DFT results

monoclinic Cd₃SSeTe (Cm) (Cm order with 57% unlike pairs) was studied in Stillinger-Weber (force field), where its volume per atom equals 28.6 Å³/atom. hexagonal Co₂AgTi (P6̄m2) was studied in SevenNet-0 (machine-learned potential), where its volume per atom equals 14.0 Å³/atom. rutile (titanium(IV) oxide) was studied in GFN1-xTB (tight binding), where its Voigt–Reuss–Hill shear modulus equals 87.84 GPa, its E_VRH equals 219.3 GPa, its relative total energy (P3121 phase taken as zero) equals -118.0 meV atom⁻¹ and its Poisson's ratio (Hill) equals 0.248. In the lab, it shows a shear modulus of 109.48 GPa (rutile, single crystal, 298 K, Hill average from single-crystal constants, Brillouin scattering), a Young's modulus of 283 GPa (rutile, ceramic) and a Poisson's ratio of 0.28 (rutile). Within GGA-PBEsol, Pt3NiAl4 (R3) (-0.5% biaxial strain in the (0001) plane) is found to have a D(E) averaged from about 0.2 eV below to about 0.2 eV above E_F of 0.187 states/eV per atom, an energy difference ΔE with respect to the unstrained lattice of 0.690 meV atom⁻¹ and a mean in-plane stress σ_∥ (positive = tensile) of -1.645 GPa. Within r²SCAN, cubic CuZr (Pm3̄m) (-1.6% uniaxial strain along [110]) is found to have a D(E) averaged from about 0.2 eV below to about 0.2 eV above E_F of 1.328 states/eV per atom and a mean Fermi speed of 3.050 10⁵ m/s. Within DFT-LDA, GaAlP2 (P-4m2) is found to have a lowest ω_opt(Γ) (< 0 if imaginary) of 118.6 cm^-1 and a mean high-frequency relative permittivity of 9.450. hexagonal Mn₂AsP₂ (P6₃/mmc) (+2.25% biaxial strain in the (11-20) plane) was studied in optB88-vdW, where its D(E) averaged from about 0.2 eV below to about 0.2 eV above E_F equals 0.730 states/eV per atom. monoclinic Mg₄S₂SeTe (P2/m) was studied in GGA-PBEsol, where its total energy with respect to the Cmmm-ordered phase equals -24.24 meV atom⁻¹. Within GGA-PBE, hexagonal Lu₈CoGa₃ (P6₃mc) is found to have a volume per atom of 23.4 Å³/atom. Within SevenNet-0 (machine-learned potential), tetragonal neodymium monoantimonide (NdSb) (I4/mmm) (+4.5% shear strain between [100] and [001]) is found to have an energy difference ΔE with respect to the unstrained lattice of 2.490 meV atom⁻¹ and a stress in shear of 0.556 GPa. trigonal Sn₂GeS₃ (P3̄m1) was studied in HSE (remark: doubtful: the step to a band edge, which was taken from another method's bands, may not hold here), where its computed bandgap energy equals 0.00 eV. A 2D sheet of SnBiSbTe₄ was studied in HSEsol (remark: doubtful), where its electron affinity χ equals 4.45 eV. Within PET-MAD-S 1.6 (machine-learned potential), rock-salt indium mononitride is found to have a formation enthalpy of 0.04 eV/atom. In experiments on InN (P63mc), the formation enthalpy is -4.8 kcal/mol (298 K). trigonal ScVCl₆ (P3̄1m) was studied in DFT-LDA (remark: doubtful: it includes the strain energy of another functional's geometry), where its formation enthalpy equals -1.83 eV/atom. orthorhombic TiIrO₄ (Cmmm) was studied in GGA-PBE, where its D(E) averaged from about 0.2 eV below to about 0.2 eV above E_F equals 0.393 states/eV per atom. CdI2-type palladium ditelluride (-3% biaxial strain in the (0001) plane) was studied in GGA-PBEsol, where its lowest ω_opt(Γ) (< 0 if imaginary) equals 88.56 cm^-1. Cu2AlGaO4 (P-3m1) was studied in SevenNet-l3i5+D3(BJ) (machine-learned potential), where its c44 equals 29.78 GPa, its Poisson's ratio (Hill) equals 0.332, its polycrystalline longitudinal sound velocity equals 6.718 km/s, its polycrystalline shear wave velocity equals 3.373 km/s and its Debye temperature derived from elastic moduli equals 514.2 K. Within GW (G0W0 from PBE), orthorhombic GeSi₃O₈ (Immm) is found to have a computed bandgap energy of 6.59 eV. perovskite potassium zinc trifluoride (Pm3̄m) (-0.75% uniaxial strain along [001]) was studied in GGA-PBEsol, where its energy difference ΔE with respect to the unstrained lattice equals 0.319 meV atom⁻¹. orthorhombic ditantalum pentoxide (Ta₂O₅) (Pmmn) was studied in GGA-PBEsol, where its static dielectric constant ε_0 equals 101.7. Experiment gives Ta2O5 (phase not stated) a static permittivity of 26. monoclinic In₂Sc₃Al₃N₈ (Pm) was studied in GGA-PBEsol, where its electron effective mass equals 0.28 m₀. tetragonal In₂GaAlSb₄ (P4̄m2) (+1% uniaxial strain along [001]) was studied in GGA-PBEsol, where its energy difference ΔE with respect to the unstrained lattice equals 0.469 meV atom⁻¹ and its uniaxial stress (tension positive) equals 0.445 GPa. Within GGA-PBE, hexagonal BaVSe₃ (-3% biaxial strain in the (0001) plane) is found to have a D(E) averaged from about 0.2 eV below to about 0.2 eV above E_F of 0.607 states/eV per atom, a spin polarisation near the Fermi level of 62.84 %, a maximum atom-resolved spin moment of 1.269 Bohr magnetons, an energy difference ΔE with respect to the unstrained lattice of 12.43 meV atom⁻¹ and a mean in-plane stress σ_∥ (positive = tensile) of -2.724 GPa. Within r2SCAN+SOC, hexagonal LiAgSn (P6₃/mmc) (remark: doubtful) is found to have a D(E) averaged from about 0.2 eV below to about 0.2 eV above E_F of 0.248 states/eV per atom.